First-principles data

crystal; symmetry; case; measured; functional; result
Sr2Pt; #166; -; -; optB86b-vdW; "mass density 5.52 g/cm³; energy relative to competing phases 70 meV per atom; density of states at the Fermi energy 0.35 per eV per atom"
BiTiNbO6; #1; -; -; r2SCAN+U; "mass density 6.11 g/cm³; energy relative to competing phases 12 meV per atom"
Ca3Mn2O7; #36; -; -; r²SCAN; "mass density 4.30 g/cm³; energy relative to competing phases 2 meV per atom; energy of cohesion 5.45 eV per atom"
K2CdSnTe4; #121; -; -; r²SCAN; "mass density 4.84 g/cm³; energy relative to competing phases -20 meV per atom; energy of cohesion 2.68 eV per atom"
ErAl2; Fd-3m; -; density 6.203 g/cm³ (X-ray density); r²SCAN; "mass density 6.25 g/cm³; energy relative to competing phases -95 meV per atom; density of states at the Fermi energy 0.63 per eV per atom"
RaCo2V2O8; #142; -; -; r2SCAN+U; "mass density 5.72 g/cm³; energy relative to competing phases -17 meV per atom"
VNi4Pt4; #139; -; -; r²SCAN; "mass density 15.20 g/cm³; energy relative to competing phases 5 meV per atom; energy of cohesion 5.40 eV per atom; density of states at the Fermi energy 0.72 per eV per atom"
MoPd3; #166; -; -; r²SCAN; "mass density 11.49 g/cm³; energy relative to competing phases 55 meV per atom; energy of cohesion 4.50 eV per atom; density of states at the Fermi energy 1.18 per eV per atom"
Fe65Si63; #221; spin polarization neglected; -; r²SCAN; "mass density 6.91 g/cm³; energy of cohesion 4.92 eV per atom; density of states at the Fermi energy 0.103 per eV per atom"
La3AuSi3; Imm2; -; -; r²SCAN; "mass density 6.62 g/cm³; energy relative to competing phases 28 meV per atom; energy of cohesion 5.01 eV per atom; density of states at the Fermi energy 0.47 per eV per atom"
Hg2Cd2ZnTe5; #8; -; -; r2SCAN+rVV10; "mass density 6.63 g/cm³; energy relative to competing phases 8 meV per atom; energy of cohesion 2.19 eV per atom"
ZrPt8; I4/mmm; -; -; r2SCAN+rVV10; "mass density 19.61 g/cm³; energy relative to competing phases -36 meV per atom; energy of cohesion 6.65 eV per atom; density of states at the Fermi energy 0.91 per eV per atom"
YPd3Al2; #194; -; -; r2SCAN+rVV10; "mass density 7.53 g/cm³; energy relative to competing phases -15 meV per atom; energy of cohesion 5.15 eV per atom; density of states at the Fermi energy 0.37 per eV per atom"
Ni8Ir2Ge; #12; -; -; r²SCAN; "mass density 12.19 g/cm³; energy relative to competing phases 40 meV per atom; energy of cohesion 5.09 eV per atom; density of states at the Fermi energy 1.09 per eV per atom"
NaSmCoWO6; P21; -; -; r2SCAN+U; "mass density 7.24 g/cm³; energy relative to competing phases -9 meV per atom"
MgBeSe2; Pna21; -; -; r²SCAN; "mass density 3.71 g/cm³; energy relative to competing phases 39 meV per atom; energy of cohesion 3.81 eV per atom"